An O atom (bonded to 2 Ga and 1 Zn; 2.88 Å from the defect) at an O vacancy holding one H (charge -1; as H on metal; the missing O was bonded to 4 In; nearest metals In at 1.9 Å, In at 2.0 Å, In at 2.5 Å, In at 2.7 Å and Ga at 3.6 Å) in amorphous InGaZnO4 of low density (5.53 g/cm³) was studied in DFT (r2SCAN) (remark: not checked against measurements; a learned potential made the glass; metals trap two of the electrons, and in HSE06 such forms are almost never as stable as charge +1; includes a lasting rearrangement of the glass; without the cell's charged background, about 0.2 eV higher per unit of positive charge; with the core hole its sign may differ), where its initial-state O 1s binding-energy shift (relative to its element's mean in the defect-free film) equals -0.03 eV and its initial-state O 1s binding-energy shift (relative to the same atom without the defect) equals -0.11 eV. The (101) surface plane of ZrAl$_{3}$ (space group I4/mmm) (outer planes as cut: Al/Zr/Al/Al at depths of 0.0/0.5/1.0/1.5 Å, axes: 4.0 × 4.0 × 17.3 Å) was studied in optB88-vdW//rev-vdW-DF2 (remark: not checked against measurements), where its surface energy (at mid-range chemical potentials) equals 1.70 J/m2.